Calculations on Cl8 Sc1 Ta1 (P2) with GLLB-SC yield a calculated lowest direct band-gap energy E_dir of 3.897 eV.
Calculations on ordered W₀.₅Mo₀.₅S₁.₅Se₀.₅ (Cm) (applied [001]–[010] shear of +2.25%) with PBE0@PBE yield a calculated lowest direct band-gap energy E_dir of 2.856 eV.
Calculations on Al2 Lu1 O6 Y1 (P-3m1) (+0.8% (10-10) biaxial strain) with GGA-PBE yield a harmonic average of the effective mass of holes over crystal directions of 1.265 m0, an E_strain of 1.269 meV/atom and a mean biaxial stress (tension positive) of 2.193 GPa.
With GW (G0W0@PBE), we obtain for F1 Na2 Se2 Y1 (Cmmm) a calculated energy gap of 2.44 eV.
Calculations on ZrTi3Si3Ge (Pm) with r²SCAN yield a lattice parameter a of 5.108 angstrom, a cell parameter along the b axis of 3.699 angstrom, a lattice constant c of 6.700 angstrom, a ρ of 5.138 g/cm³, an average nearest-neighbor distance ⟨d_NN⟩ of 2.534 angstrom and an interaxial angle β in the conventional cell of 90.58 deg.
With PET-MAD-S 1.6 (machine-learned potential), we obtain for Ba2 O6 Sr1 Te1 (R-3) an atomic volume of 15.9 Å3/atom.
With LDA, we obtain for ordered Ta₀.₅Nb₀.₅C (P-6m2) (under uniaxial strain of +2% in the [11-20] direction) a density of states N(E) averaged over approximately E_F ± 0.2 eV of 0.447 states/eV per atom and an average electron speed at the Fermi level of 5.925 10⁵ m/s.
With PW91, we obtain for Ni2SeTe (P-3m1) an E_form of -0.06 eV/atom.
With r2SCAN+rVV10, we obtain for N2 Nb1 Ti1 (P4/mmm) a density of states N(E) averaged over approximately E_F ± 0.2 eV of 0.443 states/eV per atom and an average electron speed at the Fermi level of 8.155 10⁵ m/s.
Calculations on Sn2HfTiO6 (Fm-3m) with GGA-PBE yield an electron band mass of 0.24 m0.
With GGA-PBE, we obtain for Co1 Hf4 Sb2 (I4/mcm) an E_form of -0.48 eV/atom.
With GGA-PBE, we obtain for O8 Si3 Ti1 (C2) an E_form of -2.69 eV/atom.
With GGA-PBE, we obtain for Hf1 N3 Zr2 (Immm) a ρ of 9.309 g/cm³, an average nearest-neighbor distance ⟨d_NN⟩ of 2.268 angstrom, a lattice parameter a of 3.235 angstrom, a cell parameter along the b axis of 4.572 angstrom, a lattice constant c of 9.721 angstrom and an avg. NN distance at the Hf site (6 neighbors) of 2.262 angstrom.
Calculations on H5 Ti4 (P-42m) (-1.5% (001) biaxial strain) with CHGNet 0.3.0 (machine-learned potential) yield an E_strain of 0.582 meV/atom and a mean biaxial stress (tension positive) of -0.825 GPa.
With TPSS, we obtain for antifluorite magnesium stannide (remark: doubtful: the gap is so narrow that the bands may be crossed or inverted) a calculated lowest direct band-gap energy E_dir of 1.460 eV. When it is measured, the smallest direct gap is 1.2 eV.
With GGA-PBE, we obtain for Co1 La2 Zn8 (P4/mmm) an E_form of -0.10 eV/atom.
Calculations on GeSi2C2Sn (Imm2) (-0.75% biaxial strain in the (010) plane) with r²SCAN yield a calculated energy gap of 0.00 eV.
With PET-OMat-S (machine-learned potential), we obtain for Nb1 Si8 Ti1 V2 (Pmm2) (-2% (001) biaxial strain) an atomic volume of 13.6 Å3/atom.
With GGA-PBE, we obtain for Ir3 La1 Si2 (P6/mmm) an atomic volume of 17.1 Å3/atom.
With LDA, we obtain for TaNbVN3 (P3m1) (+3% uniaxial strain along [0001]) an atomic volume of 9.9 Å3/atom.
With GGA-PBEsol, we obtain for Na₃SbS₃ (sodium thioantimonite) (R3c) (under 2 GPa pressure) an electron band mass of 1.34 m0.
Calculations on layered perovskite Sr₂MoO₄ with PET-OMat-S (machine-learned potential) yield an atomic volume of 14.9 Å3/atom.
With LDA, we obtain for PtIn2 (Fm-3m) (at 2 GPa) a density of states N(E) averaged over approximately E_F ± 0.2 eV of 0.375 states/eV per atom and an average electron speed at the Fermi level of 11.45 10⁵ m/s.
With GGA-PBE, we obtain for Nb1 W6 (Fmmm) (under uniaxial strain of +1% in the [001] direction) a lattice parameter a of 3.190 angstrom, a cell parameter along the b axis of 4.509 angstrom, a lattice constant c of 32.02 angstrom, a ρ of 17.24 g/cm³, an average nearest-neighbor distance ⟨d_NN⟩ of 2.762 angstrom and a minimum first-shell coordination distance d_min of W of 2.762 angstrom.
With Stillinger-Weber (force field), we obtain for ordered ZnSe₀.₈Te₀.₂ (I-4m2) (+1% (100) biaxial strain) an atomic volume of 24.3 Å3/atom.
Calculations on Al2 Ga3 N6 Sb1 (P3m1) with GGA-PBE yield an E_form of -0.46 eV/atom.
Calculations on hexagonal zinc sulfide with WC yield a calculated lowest direct band-gap energy E_dir of 1.919 eV. In experiments on it, the band gap is 3.91 eV (2H, 2 K, gap at Gamma).
Calculations on O6 Ru1 Sr2 Zr1 (C2/m) with WC yield a net spin moment of 0.20 μ_B/atom.
With PBEsol+SOC, we obtain for Cs₂TeBr₆ (cesium tellurium bromide) (Fm-3m) (fixed Cs₂TeI₆ cell) a calculated energy gap of 2.19 eV.
Calculations on Nb1 Se4 V1 (P2₁/c) (without spin polarization) with r²SCAN yield a calculated energy gap of 0.00 eV.
Calculations on As2 Ga2 In1 P1 (P3m1) (under uniaxial strain of +3% in the [11-20] direction) with HSE06 (remark: doubtful: the step to a band edge, which was taken from another method's bands, may not hold here) yield a calculated energy gap of 0.21 eV.
With PBE+U, we obtain for Mn4 O8 V1 (C2/m) a net spin moment of 1.31 μ_B/atom.